DFT results

| Crystal | Symmetry | System | Theory | Result |
|---|---|---|---|---|
| BaAuP | P63/mmc, No. 194 | point defect Sn_P, 12.5% Sn doping | DFT (PBEsol) | density of states within about 0.4 eV of the Fermi level 0.245 states/eV per atom |
| Co5Pd4Ni3 | Cm | neutral Co vacancy (next to 6 Co, 1 Ni and 5 Pd), 36-atom cell | DFT (PBEsol) | density of states within about 0.4 eV of the Fermi level 1.166 states/eV per atom; spin polarisation near the Fermi level -66.96 %; net spin moment of the cell 35.44 μB; largest spin moment on one atom 1.919 μB |
| La2Ir4CuSi3 | P-4m2, No. 115 | neutral point defect v_Si (4-fold site), 30-atom supercell | r2SCAN+SOC | density of states within about 0.4 eV of the Fermi level 0.405 states/eV per atom |
| Ta3Sn | Pm-3n | Si substituting for Sn, 1 in 8 | MS0 | density of states within about 0.4 eV of the Fermi level 0.923 states/eV per atom |
| Zr5Fe2Pd | I4/mcm, No. 140 | point defect Mo_Fe, 1/8 substitution | AM05 | density of states within about 0.4 eV of the Fermi level 1.001 states/eV per atom |
| Sc6AlSn | P4/mmm, No. 123 | neutral point defect Al_Sc (next to 8 Sc and 4 Sn), 32-atom supercell | DFT (PBEsol) | density of states within about 0.4 eV of the Fermi level 1.315 states/eV per atom |
| TaSn2 | I4/mcm, No. 140 | - | optPBE-vdW | density of states within about 0.4 eV of the Fermi level 0.591 states/eV per atom |
| La2Pd4GeAs3 | P-4m2, No. 115 | neutral point defect v_Pd (site 3 of 3), 30-atom supercell | HSE12s | density of states within about 0.4 eV of the Fermi level 0.368 states/eV per atom |